Crystal; Case; Functional; Remark; Log10 of the reaction probability per collision from the gas (300 °C, if the layer doesn't block it)
*NH₃ → *NH₂ + *H on PF₃*-precovered Ru(0001), 2.9 PF₃* nm⁻²; A = 1.02 nm²; harmonic transition-state theory on optB88-vdW//rev-vdW-DF2; "the same calculation in rev-vdW-DF2 missed its lab check on clean surfaces' barriers; any barrier to entering the layer is left out"; -2.1
reaction MoH2(EtCp)2* → MoH2(cyclo[C(CH2CH2)CHCHCHCH])(EtCp)* + H* on Mo(110) precovered with 9.1 O per nm²; A = 1.75 nm²; harmonic transition-state theory on optB88-vdW//rev-vdW-DF2; "the same calculation in rev-vdW-DF2 missed its lab check on clean surfaces' barriers; may be too fast, as any rise to the separated fragments isn't counted"; 0.0